Crystal  Symmetry  Method  N 2p electron count per atom (filled states)  N 2p-band center vs. VBM (occupied states) [eV]  S 3p electron count per atom (filled states)  S 3p-band center vs. VBM (occupied states) [eV]
C24H22N4O8S2  P-1  r2SCAN+rVV10  3.7  -4.66  1.7  -6.88